Relaxed structures from a DFT study of the reaction SbH2* → SbH* + H* (decomposition of an adsorbed fragment; the group's H moves to a surface Si atom that is three or more bonds from its site, and its Sb atom bonds to a surface Si atom that is bonded to its site) at the two atoms of one dimer (Si-SbH2 and Si-H) on otherwise clean Si(001)-2×1

They can include metastable forms and reference structures, such as a clean host or a free molecule. Learned potentials proposed many of the starting structures, and made any amorphous part.

A slab (H35SbSi112), relaxed in r2SCAN+rVV10 with the first 64 atoms held:
148
Lattice="15.3748 0 0 0 15.3748 0 0 0 25" pbc="T T F"
H 1.922 0.789 6
H 5.766 0.789 6
H 9.609 0.789 6
H 13.453 0.789 6
H 1.922 3.055 6
H 5.766 3.055 6
H 9.609 3.055 6
H 13.453 3.055 6
H 1.922 4.633 6
H 5.766 4.633 6
H 9.609 4.633 6
H 13.453 4.633 6
H 1.922 6.899 6
H 5.766 6.899 6
H 9.609 6.899 6
H 13.453 6.899 6
H 1.922 8.476 6
H 5.766 8.476 6
H 9.609 8.476 6
H 13.453 8.476 6
H 1.922 10.742 6
H 5.766 10.742 6
H 9.609 10.742 6
H 13.453 10.742 6
H 1.922 12.32 6
H 5.766 12.32 6
H 9.609 12.32 6
H 13.453 12.32 6
H 1.922 14.586 6
H 5.766 14.586 6
H 9.609 14.586 6
H 13.453 14.586 6
Si 1.922 1.922 6.968
Si 5.766 1.922 6.968
Si 9.609 1.922 6.968
Si 13.453 1.922 6.968
Si 1.922 5.766 6.968
Si 5.766 5.766 6.968
Si 9.609 5.766 6.968
Si 13.453 5.766 6.968
Si 1.922 9.609 6.968
Si 5.766 9.609 6.968
Si 9.609 9.609 6.968
Si 13.453 9.609 6.968
Si 1.922 13.453 6.968
Si 5.766 13.453 6.968
Si 9.609 13.453 6.968
Si 13.453 13.453 6.968
Si 0 1.922 8.327
Si 3.844 1.922 8.327
Si 7.687 1.922 8.327
Si 11.531 1.922 8.327
Si 0 5.766 8.327
Si 3.844 5.766 8.327
Si 7.687 5.766 8.327
Si 11.531 5.766 8.327
Si 0 9.609 8.327
Si 3.844 9.609 8.327
Si 7.687 9.609 8.327
Si 11.531 9.609 8.327
Si 0 13.453 8.327
Si 3.844 13.453 8.327
Si 7.687 13.453 8.327
Si 11.531 13.453 8.327
Si 15.311 -0.001 9.679
Si 3.903 3.845 9.685
Si 7.662 3.846 9.69
Si 15.345 3.845 9.689
Si 11.561 3.852 9.702
Si 3.862 7.681 9.676
Si 7.64 7.682 9.68
Si 11.572 7.673 9.667
Si 15.326 7.686 9.674
Si 3.902 11.538 9.67
Si 7.671 11.536 9.678
Si 11.606 11.543 9.667
Si 15.363 11.533 9.685
Si 3.87 15.372 9.693
Si 7.636 15.372 9.7
Si 11.523 15.368 9.706
Si 1.891 0.001 10.937
Si 1.944 3.844 10.939
Si 9.617 7.645 10.915
Si 1.9 7.689 10.939
Si 1.957 11.533 10.94
Si 9.653 11.566 10.91
Si 9.603 3.868 10.989
Si 9.568 15.354 11.016
Si 13.46 3.85 11.146
Si 5.739 7.671 11.118
Si 13.446 7.683 11.123
Si 13.483 11.534 11.134
Si 5.781 11.552 11.118
Si 13.422 15.372 11.133
Si 5.787 3.844 11.151
Si 5.748 15.368 11.163
Si 9.707 9.608 12.113
Si 1.914 1.921 12.265
Si 9.56 1.937 12.299
Si 1.913 5.767 12.264
Si 9.565 5.791 12.335
Si 1.945 9.61 12.268
Si 1.917 13.455 12.266
Si 9.55 13.406 12.353
Si 13.456 1.917 12.54
Si 5.75 9.612 12.468
Si 13.487 9.604 12.522
Si 13.459 13.453 12.545
Si 5.765 1.922 12.563
Si 5.761 5.773 12.56
Si 13.445 5.777 12.552
Si 5.772 13.441 12.581
Si 7.869 9.61 13.479
Si 11.439 9.599 13.707
Si 0.101 1.813 13.803
Si 7.784 1.879 13.831
Si 3.729 2.028 13.799
Si 11.425 1.965 13.784
Si 3.728 5.657 13.794
Si 11.408 5.79 13.799
Si 0.1 5.88 13.802
Si 0.124 9.501 13.792
Si 3.769 9.717 13.802
Si 3.73 13.346 13.801
Si 11.436 13.395 13.812
Si 0.106 13.562 13.806
Si 7.753 5.83 13.879
Si 7.765 13.434 13.919
Si 2.844 0 14.537
Si 0.979 3.847 14.534
Si 2.865 7.693 14.53
Si 0.995 11.531 14.533
Si 10.467 15.365 14.569
Si 10.734 11.464 14.927
Si 8.345 3.846 15.026
Si 10.744 3.867 14.964
Si 10.782 7.736 14.976
Si 8.382 7.88 14.962
Si 8.346 11.349 14.964
Si 8.261 15.37 15.213
Si 0.62 0.001 15.267
Si 3.202 3.845 15.254
Si 0.641 7.694 15.259
Si 3.22 11.53 15.257
H 6.019 9.594 16.215
H 7.86 3.828 16.436
H 11.322 7.787 16.367
Sb 7.605 9.601 16.893

A slab (H35SbSi112), relaxed in r2SCAN+rVV10 with the first 64 atoms held:
148
Lattice="15.3748 0 0 0 15.3748 0 0 0 25" pbc="T T F"
H 1.922 0.789 6
H 5.766 0.789 6
H 9.609 0.789 6
H 13.453 0.789 6
H 1.922 3.055 6
H 5.766 3.055 6
H 9.609 3.055 6
H 13.453 3.055 6
H 1.922 4.633 6
H 5.766 4.633 6
H 9.609 4.633 6
H 13.453 4.633 6
H 1.922 6.899 6
H 5.766 6.899 6
H 9.609 6.899 6
H 13.453 6.899 6
H 1.922 8.476 6
H 5.766 8.476 6
H 9.609 8.476 6
H 13.453 8.476 6
H 1.922 10.742 6
H 5.766 10.742 6
H 9.609 10.742 6
H 13.453 10.742 6
H 1.922 12.32 6
H 5.766 12.32 6
H 9.609 12.32 6
H 13.453 12.32 6
H 1.922 14.586 6
H 5.766 14.586 6
H 9.609 14.586 6
H 13.453 14.586 6
Si 1.922 1.922 6.968
Si 5.766 1.922 6.968
Si 9.609 1.922 6.968
Si 13.453 1.922 6.968
Si 1.922 5.766 6.968
Si 5.766 5.766 6.968
Si 9.609 5.766 6.968
Si 13.453 5.766 6.968
Si 1.922 9.609 6.968
Si 5.766 9.609 6.968
Si 9.609 9.609 6.968
Si 13.453 9.609 6.968
Si 1.922 13.453 6.968
Si 5.766 13.453 6.968
Si 9.609 13.453 6.968
Si 13.453 13.453 6.968
Si 0 1.922 8.327
Si 3.844 1.922 8.327
Si 7.687 1.922 8.327
Si 11.531 1.922 8.327
Si 0 5.766 8.327
Si 3.844 5.766 8.327
Si 7.687 5.766 8.327
Si 11.531 5.766 8.327
Si 0 9.609 8.327
Si 3.844 9.609 8.327
Si 7.687 9.609 8.327
Si 11.531 9.609 8.327
Si 0 13.453 8.327
Si 3.844 13.453 8.327
Si 7.687 13.453 8.327
Si 11.531 13.453 8.327
Si 7.633 0 9.703
Si 11.518 -0.001 9.716
Si 3.898 3.844 9.68
Si 7.656 3.846 9.683
Si 11.567 3.849 9.697
Si 15.345 3.845 9.683
Si 3.857 7.683 9.674
Si 7.639 7.681 9.678
Si 11.579 7.67 9.667
Si 15.323 7.687 9.676
Si 3.905 11.537 9.672
Si 7.681 11.54 9.685
Si 11.612 11.545 9.67
Si 15.363 11.532 9.688
Si 3.864 15.37 9.692
Si 15.306 15.37 9.679
Si 1.94 3.842 10.936
Si 1.897 7.693 10.941
Si 9.617 7.671 10.906
Si 1.96 11.53 10.941
Si 9.664 11.586 10.918
Si 1.887 15.369 10.937
Si 9.601 3.873 10.971
Si 9.553 15.354 11.032
Si 5.783 3.841 11.14
Si 13.465 3.847 11.143
Si 5.736 7.686 11.11
Si 13.448 7.694 11.129
Si 5.785 11.549 11.117
Si 13.489 11.528 11.142
Si 13.421 15.351 11.14
Si 5.742 15.348 11.159
Si 9.736 9.621 12.115
Si 1.913 1.919 12.258
Si 9.594 1.966 12.31
Si 1.914 5.765 12.259
Si 9.596 5.792 12.311
Si 1.946 9.611 12.276
Si 1.92 13.451 12.271
Si 9.576 13.426 12.387
Si 5.73 1.912 12.539
Si 13.475 1.906 12.526
Si 5.736 5.777 12.533
Si 13.459 5.777 12.541
Si 5.767 9.616 12.479
Si 13.459 9.605 12.543
Si 5.785 13.427 12.592
Si 13.439 13.437 12.569
Si 7.896 9.627 13.473
Si 11.415 9.68 13.745
Si 0.109 1.806 13.803
Si 7.722 1.789 13.836
Si 11.459 1.913 13.774
Si 3.715 2.022 13.799
Si 3.721 5.658 13.793
Si 11.426 5.792 13.789
Si 0.106 5.879 13.802
Si 7.728 5.889 13.834
Si 0.114 9.504 13.791
Si 3.778 9.72 13.805
Si 3.737 13.335 13.805
Si 0.103 13.55 13.804
Si 11.442 13.265 13.883
Si 7.781 13.366 13.925
Si 0.984 3.844 14.529
Si 2.868 7.7 14.529
Si 0.997 11.525 14.54
Si 2.847 15.36 14.538
Si 8.474 3.825 14.616
Si 10.556 15.282 14.562
Si 10.838 3.838 14.975
Si 10.816 7.75 14.958
Si 8.418 7.897 14.958
Si 8.493 11.319 14.979
Si 8.324 15.313 15.191
Si 3.209 3.843 15.257
Si 0.644 7.696 15.254
Si 10.908 11.42 15.282
Si 3.225 11.525 15.267
Si 0.623 15.365 15.263
H 6.021 9.602 16.125
H 11.186 3.844 16.424
H 11.337 7.764 16.357
Sb 7.577 9.604 16.873

A slab (H35SbSi112), relaxed in r2SCAN+rVV10 with the first 64 atoms held:
148
Lattice="15.3748 0 0 0 15.3748 0 0 0 25" pbc="T T F"
H 1.922 0.789 6
H 5.766 0.789 6
H 9.609 0.789 6
H 13.453 0.789 6
H 1.922 3.055 6
H 5.766 3.055 6
H 9.609 3.055 6
H 13.453 3.055 6
H 1.922 4.633 6
H 5.766 4.633 6
H 9.609 4.633 6
H 13.453 4.633 6
H 1.922 6.899 6
H 5.766 6.899 6
H 9.609 6.899 6
H 13.453 6.899 6
H 1.922 8.476 6
H 5.766 8.476 6
H 9.609 8.476 6
H 13.453 8.476 6
H 1.922 10.742 6
H 5.766 10.742 6
H 9.609 10.742 6
H 13.453 10.742 6
H 1.922 12.32 6
H 5.766 12.32 6
H 9.609 12.32 6
H 13.453 12.32 6
H 1.922 14.586 6
H 5.766 14.586 6
H 9.609 14.586 6
H 13.453 14.586 6
Si 1.922 1.922 6.968
Si 5.766 1.922 6.968
Si 9.609 1.922 6.968
Si 13.453 1.922 6.968
Si 1.922 5.766 6.968
Si 5.766 5.766 6.968
Si 9.609 5.766 6.968
Si 13.453 5.766 6.968
Si 1.922 9.609 6.968
Si 5.766 9.609 6.968
Si 9.609 9.609 6.968
Si 13.453 9.609 6.968
Si 1.922 13.453 6.968
Si 5.766 13.453 6.968
Si 9.609 13.453 6.968
Si 13.453 13.453 6.968
Si 0 1.922 8.327
Si 3.844 1.922 8.327
Si 7.687 1.922 8.327
Si 11.531 1.922 8.327
Si 0 5.766 8.327
Si 3.844 5.766 8.327
Si 7.687 5.766 8.327
Si 11.531 5.766 8.327
Si 0 9.609 8.327
Si 3.844 9.609 8.327
Si 7.687 9.609 8.327
Si 11.531 9.609 8.327
Si 0 13.453 8.327
Si 3.844 13.453 8.327
Si 7.687 13.453 8.327
Si 11.531 13.453 8.327
Si 3.9 3.845 9.685
Si 7.657 3.847 9.688
Si 15.342 3.845 9.69
Si 11.557 3.852 9.703
Si 3.862 7.681 9.676
Si 7.643 7.683 9.682
Si 11.576 7.674 9.665
Si 15.327 7.686 9.674
Si 3.901 11.538 9.67
Si 7.67 11.536 9.677
Si 11.607 11.543 9.666
Si 15.363 11.533 9.685
Si 3.87 15.372 9.694
Si 7.638 15.372 9.703
Si 11.525 15.368 9.705
Si 15.312 15.373 9.679
Si 1.891 0 10.938
Si 1.941 3.843 10.939
Si 9.623 7.645 10.914
Si 1.9 7.689 10.94
Si 1.957 11.532 10.941
Si 9.653 11.567 10.906
Si 9.595 3.873 10.986
Si 9.572 15.358 11.019
Si 5.784 3.845 11.149
Si 13.457 3.85 11.149
Si 5.74 7.672 11.119
Si 13.447 7.681 11.123
Si 13.483 11.533 11.134
Si 5.779 11.551 11.116
Si 13.423 15.372 11.133
Si 5.749 15.368 11.164
Si 9.707 9.609 12.11
Si 1.912 1.921 12.266
Si 9.563 1.944 12.297
Si 1.911 5.766 12.265
Si 9.567 5.793 12.335
Si 1.945 9.61 12.269
Si 9.55 13.406 12.348
Si 1.917 13.455 12.267
Si 13.45 1.914 12.542
Si 5.749 9.612 12.469
Si 13.489 9.603 12.522
Si 13.46 13.452 12.546
Si 5.759 1.924 12.562
Si 5.756 5.772 12.559
Si 13.44 5.778 12.554
Si 5.769 13.439 12.58
Si 7.869 9.61 13.477
Si 11.439 9.593 13.706
Si 0.098 1.811 13.803
Si 7.776 1.882 13.829
Si 3.725 2.03 13.802
Si 11.415 1.967 13.78
Si 3.725 5.656 13.796
Si 11.4 5.782 13.801
Si 0.098 5.88 13.802
Si 0.124 9.5 13.794
Si 3.768 9.717 13.804
Si 3.729 13.345 13.803
Si 11.436 13.392 13.815
Si 0.107 13.561 13.807
Si 7.747 5.837 13.875
Si 7.764 13.425 13.912
Si 2.847 0 14.54
Si 0.977 3.846 14.533
Si 2.864 7.693 14.531
Si 0.995 11.53 14.535
Si 10.465 15.363 14.564
Si 10.735 11.458 14.926
Si 8.375 3.854 14.967
Si 10.769 3.865 15.021
Si 10.779 7.73 14.975
Si 8.379 7.882 14.963
Si 8.345 11.345 14.968
Si 8.261 15.365 15.195
Si 0.622 0.001 15.267
Si 3.199 3.845 15.259
Si 0.64 7.692 15.26
Si 3.22 11.529 15.261
H 6.015 9.596 16.212
H 11.318 3.841 16.407
H 11.32 7.788 16.365
Sb 7.598 9.6 16.895

A slab (H35SbSi112), relaxed in r2SCAN+rVV10 with the first 64 atoms held:
148
Lattice="15.3748 0 0 0 15.3748 0 0 0 25" pbc="T T F"
H 1.922 0.789 6
H 5.766 0.789 6
H 9.609 0.789 6
H 13.453 0.789 6
H 1.922 3.055 6
H 5.766 3.055 6
H 9.609 3.055 6
H 13.453 3.055 6
H 1.922 4.633 6
H 5.766 4.633 6
H 9.609 4.633 6
H 13.453 4.633 6
H 1.922 6.899 6
H 5.766 6.899 6
H 9.609 6.899 6
H 13.453 6.899 6
H 1.922 8.476 6
H 5.766 8.476 6
H 9.609 8.476 6
H 13.453 8.476 6
H 1.922 10.742 6
H 5.766 10.742 6
H 9.609 10.742 6
H 13.453 10.742 6
H 1.922 12.32 6
H 5.766 12.32 6
H 9.609 12.32 6
H 13.453 12.32 6
H 1.922 14.586 6
H 5.766 14.586 6
H 9.609 14.586 6
H 13.453 14.586 6
Si 1.922 1.922 6.968
Si 5.766 1.922 6.968
Si 9.609 1.922 6.968
Si 13.453 1.922 6.968
Si 1.922 5.766 6.968
Si 5.766 5.766 6.968
Si 9.609 5.766 6.968
Si 13.453 5.766 6.968
Si 1.922 9.609 6.968
Si 5.766 9.609 6.968
Si 9.609 9.609 6.968
Si 13.453 9.609 6.968
Si 1.922 13.453 6.968
Si 5.766 13.453 6.968
Si 9.609 13.453 6.968
Si 13.453 13.453 6.968
Si 0 1.922 8.327
Si 3.844 1.922 8.327
Si 7.687 1.922 8.327
Si 11.531 1.922 8.327
Si 0 5.766 8.327
Si 3.844 5.766 8.327
Si 7.687 5.766 8.327
Si 11.531 5.766 8.327
Si 0 9.609 8.327
Si 3.844 9.609 8.327
Si 7.687 9.609 8.327
Si 11.531 9.609 8.327
Si 0 13.453 8.327
Si 3.844 13.453 8.327
Si 7.687 13.453 8.327
Si 11.531 13.453 8.327
Si 15.307 0.001 9.684
Si 3.904 3.846 9.686
Si 7.67 3.846 9.694
Si 15.343 3.845 9.692
Si 11.568 3.852 9.705
Si 3.859 7.682 9.678
Si 7.635 7.685 9.676
Si 11.575 7.673 9.666
Si 15.321 7.684 9.679
Si 3.9 11.538 9.671
Si 7.667 11.535 9.674
Si 11.608 11.543 9.666
Si 15.362 11.533 9.684
Si 3.866 15.372 9.693
Si 7.63 15.371 9.696
Si 11.528 15.368 9.702
Si 1.889 0.001 10.941
Si 1.944 3.843 10.939
Si 1.896 7.688 10.943
Si 9.611 7.652 10.9
Si 1.956 11.533 10.941
Si 9.65 11.564 10.899
Si 9.612 3.865 10.996
Si 9.566 15.349 10.995
Si 13.418 0.004 11.144
Si 5.793 3.846 11.149
Si 5.738 7.675 11.119
Si 13.441 7.676 11.134
Si 13.485 11.535 11.135
Si 5.78 11.551 11.117
Si 13.462 3.849 11.159
Si 5.745 15.366 11.161
Si 9.71 9.608 12.107
Si 1.919 1.922 12.269
Si 9.592 1.919 12.296
Si 1.913 5.764 12.267
Si 9.595 5.804 12.33
Si 1.945 9.611 12.27
Si 9.548 13.409 12.329
Si 1.917 13.454 12.269
Si 5.753 9.614 12.473
Si 13.485 9.605 12.523
Si 13.453 13.454 12.549
Si 5.76 1.923 12.559
Si 13.44 1.92 12.566
Si 5.757 5.774 12.559
Si 13.429 5.772 12.574
Si 5.773 13.439 12.579
Si 7.877 9.619 13.479
Si 11.434 9.603 13.704
Si 0.104 1.815 13.806
Si 7.778 1.821 13.828
Si 3.732 2.031 13.808
Si 11.408 2.021 13.83
Si 3.727 5.657 13.799
Si 11.388 5.738 13.838
Si 0.099 5.876 13.805
Si 0.123 9.503 13.794
Si 3.768 9.72 13.804
Si 3.732 13.343 13.802
Si 11.416 13.396 13.795
Si 0.104 13.562 13.81
Si 7.75 5.879 13.879
Si 7.773 13.439 13.906
Si 0.987 3.847 14.539
Si 2.867 7.695 14.531
Si 0.998 11.532 14.535
Si 2.857 15.373 14.543
Si 10.481 0.011 14.567
Si 8.678 3.846 14.583
Si 10.814 7.727 14.975
Si 8.418 7.905 14.973
Si 8.361 11.357 14.963
Si 10.761 11.463 14.978
Si 10.894 3.869 15.23
Si 8.27 15.351 15.25
Si 0.632 0.003 15.265
Si 3.211 3.846 15.267
Si 0.643 7.693 15.257
Si 3.224 11.53 15.265
H 6.028 9.6 16.21
H 11.339 7.809 16.37
H 11.32 11.43 16.362
Sb 7.609 9.618 16.898

A slab (H35SbSi112), relaxed in r2SCAN+rVV10 with the first 64 atoms held:
148
Lattice="15.3748 0 0 0 15.3748 0 0 0 25" pbc="T T F"
H 1.922 0.789 6
H 5.766 0.789 6
H 9.609 0.789 6
H 13.453 0.789 6
H 1.922 3.055 6
H 5.766 3.055 6
H 9.609 3.055 6
H 13.453 3.055 6
H 1.922 4.633 6
H 5.766 4.633 6
H 9.609 4.633 6
H 13.453 4.633 6
H 1.922 6.899 6
H 5.766 6.899 6
H 9.609 6.899 6
H 13.453 6.899 6
H 1.922 8.476 6
H 5.766 8.476 6
H 9.609 8.476 6
H 13.453 8.476 6
H 1.922 10.742 6
H 5.766 10.742 6
H 9.609 10.742 6
H 13.453 10.742 6
H 1.922 12.32 6
H 5.766 12.32 6
H 9.609 12.32 6
H 13.453 12.32 6
H 1.922 14.586 6
H 5.766 14.586 6
H 9.609 14.586 6
H 13.453 14.586 6
Si 1.922 1.922 6.968
Si 5.766 1.922 6.968
Si 9.609 1.922 6.968
Si 13.453 1.922 6.968
Si 1.922 5.766 6.968
Si 5.766 5.766 6.968
Si 9.609 5.766 6.968
Si 13.453 5.766 6.968
Si 1.922 9.609 6.968
Si 5.766 9.609 6.968
Si 9.609 9.609 6.968
Si 13.453 9.609 6.968
Si 1.922 13.453 6.968
Si 5.766 13.453 6.968
Si 9.609 13.453 6.968
Si 13.453 13.453 6.968
Si 0 1.922 8.327
Si 3.844 1.922 8.327
Si 7.687 1.922 8.327
Si 11.531 1.922 8.327
Si 0 5.766 8.327
Si 3.844 5.766 8.327
Si 7.687 5.766 8.327
Si 11.531 5.766 8.327
Si 0 9.609 8.327
Si 3.844 9.609 8.327
Si 7.687 9.609 8.327
Si 11.531 9.609 8.327
Si 0 13.453 8.327
Si 3.844 13.453 8.327
Si 7.687 13.453 8.327
Si 11.531 13.453 8.327
Si 15.308 0.001 9.684
Si 3.904 3.846 9.686
Si 7.67 3.846 9.694
Si 15.343 3.844 9.692
Si 11.567 3.852 9.705
Si 3.858 7.681 9.678
Si 7.635 7.686 9.676
Si 11.574 7.674 9.667
Si 15.32 7.684 9.679
Si 3.899 11.538 9.67
Si 7.667 11.535 9.674
Si 11.607 11.543 9.667
Si 15.362 11.533 9.684
Si 3.867 15.372 9.694
Si 7.631 15.371 9.696
Si 11.528 15.368 9.703
Si 1.889 0.001 10.94
Si 1.945 3.843 10.939
Si 1.896 7.687 10.942
Si 9.611 7.652 10.902
Si 1.955 11.534 10.94
Si 9.649 11.564 10.901
Si 9.612 3.866 10.997
Si 9.566 15.348 10.996
Si 13.418 0.004 11.144
Si 5.793 3.845 11.15
Si 5.738 7.673 11.118
Si 13.441 7.676 11.135
Si 13.484 11.536 11.135
Si 5.779 11.553 11.115
Si 13.462 3.849 11.159
Si 5.746 15.366 11.161
Si 9.713 9.608 12.111
Si 1.92 1.922 12.269
Si 9.593 1.919 12.296
Si 1.913 5.764 12.267
Si 9.594 5.804 12.332
Si 1.943 9.611 12.267
Si 9.547 13.409 12.331
Si 1.917 13.455 12.269
Si 5.75 9.615 12.467
Si 13.487 9.605 12.523
Si 13.454 13.455 12.549
Si 5.762 1.923 12.559
Si 13.44 1.92 12.567
Si 5.759 5.773 12.56
Si 13.429 5.771 12.574
Si 5.775 13.44 12.58
Si 7.873 9.62 13.474
Si 11.437 9.603 13.709
Si 0.105 1.815 13.805
Si 7.78 1.821 13.828
Si 3.734 2.029 13.807
Si 11.408 2.022 13.831
Si 3.728 5.655 13.799
Si 11.39 5.737 13.838
Si 0.099 5.876 13.805
Si 0.124 9.503 13.794
Si 3.766 9.72 13.799
Si 3.734 13.343 13.801
Si 11.417 13.397 13.796
Si 0.106 13.562 13.81
Si 7.75 5.883 13.883
Si 7.773 13.435 13.91
Si 0.987 3.847 14.538
Si 2.869 7.693 14.531
Si 1 11.532 14.535
Si 2.858 15.372 14.543
Si 10.48 0.011 14.566
Si 8.677 3.848 14.584
Si 10.819 7.726 14.977
Si 8.424 7.908 14.977
Si 8.369 11.355 14.967
Si 10.766 11.464 14.982
Si 10.894 3.869 15.231
Si 0.633 0.003 15.264
Si 3.212 3.845 15.266
Si 0.646 7.692 15.255
Si 3.227 11.529 15.263
Si 8.27 15.351 15.252
H 11.337 7.803 16.374
H 11.318 11.436 16.367
Sb 7.464 9.617 16.809
H 8.87 9.623 17.793
